{"formula": "amorphous ternary oxide containing indium and zinc in a mole ratio of 1 to 5", "case": "O atom (neighbours Zn at 1.91 Å (which has 4 O), Zn at 1.98 Å (5 O), Zn at 2.05 Å (5 O), In at 2.21 Å (6 O); 3.62 Å from the defect) at an O vacancy holding two H (charge 0; as two H on metals; the missing O was bonded to 2 In and 2 Zn; nearest metals Zn at 1.9 Å, In at 2.2 Å, In at 2.5 Å, Zn at 2.7 Å and Zn at 3.6 Å)", "xc": "HSE06 on r²SCAN geometries", "remark": "such values missed their lab check; a learned potential made the glass", "¹⁷O quadrupolar coupling constant C_Q [MHz]": -2.65, "electric field gradient asymmetry parameter": 0.49}
{"formula": "amorphous ternary oxide containing indium and gallium in a mole ratio of 1 to 5", "case": "O atom (bonded to 1 In and 2 Ga; 3.87 Å from the defect) at interstitial H (charge -1; as H on metal; nearest metals Ga at 1.5 Å, Ga at 2.7 Å, Ga at 2.9 Å, In at 3.2 Å and Ga at 3.3 Å)", "xc": "DFT (r2SCAN)", "remark": "such values missed their lab check; a learned potential made the glass; usually not the lowest form at this charge; includes a lasting rearrangement of the glass", "¹⁷O quadrupolar coupling constant C_Q [MHz]": 5.05, "electric field gradient asymmetry parameter": 0.14}
{"formula": "amorphous In-Ga-Zn-O (In:Ga:Zn = 3:2:1)", "case": "O atom (bonded to 2 In and 1 Zn; 3.47 Å from the defect) at interstitial H (charge -1; as a hydroxyl; nearest metals Ga at 2.3 Å, In at 2.3 Å, In at 2.6 Å, In at 2.9 Å and Ga at 2.9 Å)", "xc": "HSE06 on r²SCAN geometries", "remark": "such values missed their lab check; a learned potential made the glass; it may ionize in a larger cell; metals trap two of the electrons, and in HSE06 such forms are almost never as stable as charge +1", "¹⁷O quadrupolar coupling constant C_Q [MHz]": 4.38}
{"formula": "amorphous ternary oxide containing indium and gallium in a mole ratio of 1 to 2", "case": "O atom (of a hydroxyl; neighbours Ga at 1.92 Å (which has 4 O), In at 2.13 Å (6 O); H at 0.976 Å; 0.98 Å from the defect) at interstitial H (charge +1; as a hydroxyl; nearest metals Ga at 2.5 Å, In at 2.6 Å, Ga at 2.7 Å, Ga at 2.8 Å and In at 3.2 Å)", "xc": "LAK on r²SCAN geometries", "remark": "such values missed their lab check; a learned potential made the glass", "¹⁷O quadrupolar coupling constant C_Q [MHz]": 6.73, "electric field gradient asymmetry parameter": 0.87}
{"formula": "Ga2O3 (amorphous)", "case": "O atom (bonded to 3 Ga; 2.91 Å from the defect) (the higher in coupling of 2 such) at interstitial H (charge -1; as H on metal; nearest metals Ga at 1.5 Å, Ga at 2.5 Å, Ga at 2.8 Å, Ga at 3.2 Å and Ga at 3.4 Å)", "xc": "HSE06 on r²SCAN geometries", "remark": "such values missed their lab check; a learned potential made the glass; usually not the lowest form at this charge", "¹⁷O quadrupolar coupling constant C_Q [MHz]": 5.71}
{"formula": "amorphous ternary oxide containing gallium and zinc in a mole ratio of 1 to 5", "case": "O atom (bonded to 4 Zn; 2.11 Å from the defect) at interstitial H (charge -1; as a hydroxyl; nearest metals Zn at 2.3 Å, Zn at 2.3 Å, Zn at 2.4 Å, Zn at 2.4 Å and Zn at 2.5 Å)", "xc": "HSE06 on r²SCAN geometries", "remark": "such values missed their lab check; a learned potential made the glass; it may ionize in a larger cell; metals trap two of the electrons, and in HSE06 such forms are almost never as stable as charge +1; includes a lasting rearrangement of the glass", "¹⁷O quadrupolar coupling constant C_Q [MHz]": 2.19}
{"formula": "InGaZnO4 (amorphous)", "case": "O atom (bonded to 1 In and 2 Ga; 2.75 Å from the defect) at an O vacancy with one H 2.2 Å away (charge -1; as H on metal; the missing O was bonded to 1 In, 1 Ga and 1 Zn; the metals nearest to the vacant site are In at 1.6 Å, Ga at 1.7 Å, Zn at 2.5 Å, Zn at 2.7 Å and Ga at 3.7 Å)", "xc": "DFT (r2SCAN)", "remark": "such values missed their lab check; a learned potential made the glass; metals trap two of the electrons, and in HSE06 such forms are almost never as stable as charge +1", "¹⁷O quadrupolar coupling constant C_Q [MHz]": 4.87, "electric field gradient asymmetry parameter": 0.56}
{"formula": "amorphous Ga-Zn oxide (Ga:Zn = 1:1)", "case": "O atom (bonded to 1 Ga and 2 Zn at 1.79 to 1.99 Å), defect-free, quenched sample 3", "xc": "DFT (r2SCAN)", "remark": "such values missed their lab check; a learned potential made the glass", "¹⁷O quadrupolar coupling constant C_Q [MHz]": 3.64, "electric field gradient asymmetry parameter": 0.37}
{"formula": "amorphous In-Ga-Zn oxide (In:Ga:Zn = 1:4:1)", "case": "O atom (bonded to 1 In and 2 Ga; 3.68 Å from the defect) at interstitial H (charge -1; as H on metal; nearest metals Ga at 1.6 Å, Zn at 1.8 Å, Ga at 2.8 Å, Ga at 2.9 Å and Ga at 3.0 Å)", "xc": "LAK on r²SCAN geometries", "remark": "such values missed their lab check; a learned potential made the glass; usually not the lowest form at this charge", "¹⁷O quadrupolar coupling constant C_Q [MHz]": 5.40}
{"formula": "amorphous ternary oxide containing indium and zinc in a mole ratio of 5 to 1", "case": "O atom (bonded to 3 In and 1 Zn; 3.60 Å from the defect) at an O vacancy (charge 0; the missing O was bonded to 1 In and 2 Zn; nearest metals Zn at 1.6 Å, Zn at 1.6 Å, In at 1.8 Å, In at 3.1 Å and In at 3.6 Å)", "xc": "HSE06 on r²SCAN geometries", "remark": "such values missed their lab check; a learned potential made the glass", "¹⁷O quadrupolar coupling constant C_Q [MHz]": 2.66}
{"formula": "amorphous ternary oxide containing indium and zinc in a mole ratio of 1 to 1", "case": "O atom (bonded to 3 In and 1 Zn; 3.06 Å from the defect) at interstitial H (charge -1; as H on metal; nearest metals Zn at 1.6 Å, In at 1.9 Å, Zn at 2.2 Å, In at 3.2 Å and In at 3.2 Å)", "xc": "LAK on r²SCAN geometries", "remark": "such values missed their lab check; a learned potential made the glass; usually not the lowest form at this charge", "¹⁷O quadrupolar coupling constant C_Q [MHz]": -1.80}
{"formula": "amorphous In-Ga-Zn-O (In:Ga:Zn = 5:1:6)", "case": "O atom (bonded to 2 In, 1 Ga and 1 Zn; to 1 In, 1 Ga and 1 Zn without the defect; 3.23 Å from the defect) at interstitial H (charge +1; as a hydroxyl; nearest metals In at 2.6 Å, In at 2.7 Å, In at 2.7 Å, Zn at 2.9 Å and Ga at 2.9 Å)", "xc": "LAK on r²SCAN geometries", "remark": "such values missed their lab check; a learned potential made the glass; includes a lasting rearrangement of the glass", "¹⁷O quadrupolar coupling constant C_Q [MHz]": -1.69}
{"formula": "amorphous In-Ga-Zn oxide (In:Ga:Zn = 1:3:2)", "case": "O atom (bonded to 2 In, 1 Ga and 1 Zn; 2.82 Å from the defect) at interstitial H (charge +1; as a hydroxyl; nearest metals Zn at 2.3 Å, In at 2.6 Å, Ga at 2.8 Å, Zn at 2.9 Å and Ga at 2.9 Å)", "xc": "DFT (r2SCAN)", "remark": "such values missed their lab check; a learned potential made the glass; includes a lasting rearrangement of the glass", "¹⁷O quadrupolar coupling constant C_Q [MHz]": 3.01, "electric field gradient asymmetry parameter": 0.81}
{"formula": "amorphous In-Ga-Zn oxide (In:Ga:Zn = 1:3:6)", "case": "O atom (bonded to 1 Ga and 2 Zn; 2.85 Å from the defect) (the higher in coupling of 2 such) at interstitial H (charge -1; as H on metal; nearest metals Zn at 1.6 Å, Zn at 1.9 Å, Zn at 2.7 Å, Ga at 2.9 Å and Zn at 3.3 Å)", "xc": "LAK on r²SCAN geometries", "remark": "such values missed their lab check; a learned potential made the glass; usually not the lowest form at this charge; includes a lasting rearrangement of the glass", "¹⁷O quadrupolar coupling constant C_Q [MHz]": 4.74}
{"formula": "amorphous ternary oxide containing indium and zinc in a mole ratio of 1 to 3", "case": "O atom (bonded to 1 In and 3 Zn; to 4 Zn without the defect; 2.43 Å from the defect) at an O vacancy (charge +2; the missing O was bonded to 2 In and 1 Zn; nearest metals In at 2.4 Å, In at 2.4 Å, Zn at 2.7 Å, Zn at 3.0 Å and Zn at 3.4 Å)", "xc": "HSE06 on r²SCAN geometries", "remark": "such values missed their lab check; a learned potential made the glass", "¹⁷O quadrupolar coupling constant C_Q [MHz]": -2.49}
{"formula": "amorphous In-Ga-Zn-O (In:Ga:Zn = 3:1:1)", "case": "O atom (bonded to 4 In; 2.53 Å from the defect) at an O vacancy with one H 3.4 Å away (charge -1; as H on metal; the missing O was bonded to 2 In, 1 Ga and 1 Zn; the metals nearest to the vacant site are In at 1.9 Å, In at 1.9 Å, In at 2.5 Å, Zn at 2.5 Å and Ga at 3.3 Å)", "xc": "LAK on r²SCAN geometries", "remark": "such values missed their lab check; a learned potential made the glass; metals trap two of the electrons, and in HSE06 such forms are almost never as stable as charge +1", "¹⁷O quadrupolar coupling constant C_Q [MHz]": -3.53}
{"formula": "amorphous ternary oxide containing indium and zinc in a mole ratio of 1 to 2", "case": "O atom (bonded to 2 In and 1 Zn at 1.91 to 2.10 Å), undefected host, quenched structure no. 5", "xc": "DFT (r2SCAN)", "remark": "such values missed their lab check; a learned potential made the glass", "¹⁷O quadrupolar coupling constant C_Q [MHz]": 4.84, "electric field gradient asymmetry parameter": 0.25}
{"formula": "amorphous ternary oxide containing indium and gallium in a mole ratio of 3 to 1", "case": "O atom (bonded to 3 In; 3.61 Å from the defect) at an O vacancy with one H 2.6 Å away (charge -1; as H on metal; the missing O was bonded to 3 In; the metals nearest to the vacant site are In at 1.6 Å, In at 2.2 Å, In at 2.5 Å, In at 2.8 Å and Ga at 3.0 Å)", "xc": "LAK on r²SCAN geometries", "remark": "such values missed their lab check; a learned potential made the glass; it may ionize in a larger cell; metals trap two of the electrons, and in HSE06 such forms are almost never as stable as charge +1", "¹⁷O quadrupolar coupling constant C_Q [MHz]": 4.02}
{"formula": "amorphous ternary oxide containing indium and gallium in a mole ratio of 1 to 1", "case": "O atom (bonded to 2 In and 2 Ga; 3.45 Å from the defect) at interstitial H (charge -1; as H on metal; nearest metals In at 1.8 Å, Ga at 2.9 Å, Ga at 3.0 Å, Ga at 3.2 Å and Ga at 3.3 Å)", "xc": "DFT (r2SCAN)", "remark": "such values missed their lab check; a learned potential made the glass; usually not the lowest form at this charge", "¹⁷O quadrupolar coupling constant C_Q [MHz]": -3.57, "electric field gradient asymmetry parameter": 0.56}
{"formula": "amorphous In-Ga-Zn-O (In:Ga:Zn = 1:1:4)", "case": "O atom (bonded to 1 In and 3 Zn; 3.44 Å from the defect) at an O vacancy (charge 0; the missing O was bonded to 1 Ga and 2 Zn; nearest metals Ga at 1.5 Å, Zn at 1.7 Å, Zn at 2.2 Å, Zn at 3.1 Å and Zn at 3.2 Å)", "xc": "LAK on r²SCAN geometries", "remark": "such values missed their lab check; a learned potential made the glass", "¹⁷O quadrupolar coupling constant C_Q [MHz]": 3.37}
{"formula": "amorphous ternary oxide containing indium and gallium in a mole ratio of 2 to 1", "case": "O atom (bonded to 3 In; 2.87 Å from the defect) at an O vacancy with one H 2.8 Å away (charge -1; as H on metal; the missing O was bonded to 2 In and 2 Ga; the metals nearest to the vacant site are In at 1.8 Å, Ga at 1.9 Å, In at 2.2 Å, Ga at 2.5 Å and Ga at 3.6 Å)", "xc": "LAK on r²SCAN geometries", "remark": "such values missed their lab check; a learned potential made the glass; metals trap two of the electrons, and in HSE06 such forms are almost never as stable as charge +1; includes a lasting rearrangement of the glass", "¹⁷O quadrupolar coupling constant C_Q [MHz]": 4.50}
{"formula": "amorphous In-Ga-Zn-O (In:Ga:Zn = 4:2:3)", "case": "O atom (bonded to 1 In and 2 Zn; to 2 In and 2 Zn without the defect; 2.80 Å from the defect) at an O vacancy with one H 2.7 Å away (charge -1; as H on metal; the missing O was bonded to 1 In, 1 Ga and 1 Zn; the metals nearest to the vacant site are Zn at 1.8 Å, In at 1.8 Å, In at 2.8 Å, In at 2.9 Å and Ga at 3.1 Å)", "xc": "LAK on r²SCAN geometries", "remark": "such values missed their lab check; a learned potential made the glass; metals trap two of the electrons, and in HSE06 such forms are almost never as stable as charge +1", "¹⁷O quadrupolar coupling constant C_Q [MHz]": -2.38}
{"formula": "amorphous In-Ga-Zn-O (In:Ga:Zn = 1:1:2)", "case": "O atom (bonded to 1 In and 2 Zn at 1.82 to 2.14 Å), undefected host, quenched structure no. 8", "xc": "DFT (r2SCAN)", "remark": "such values missed their lab check; a learned potential made the glass", "¹⁷O quadrupolar coupling constant C_Q [MHz]": 3.82, "electric field gradient asymmetry parameter": 0.34}
{"formula": "amorphous ternary oxide containing gallium and zinc in a mole ratio of 5 to 1", "case": "O atom (bonded to 3 Ga and 1 Zn at 1.86 to 2.20 Å), undefected host, quenched structure no. 3", "xc": "DFT (r2SCAN)", "remark": "such values missed their lab check; a learned potential made the glass", "¹⁷O quadrupolar coupling constant C_Q [MHz]": 3.36, "electric field gradient asymmetry parameter": 0.15}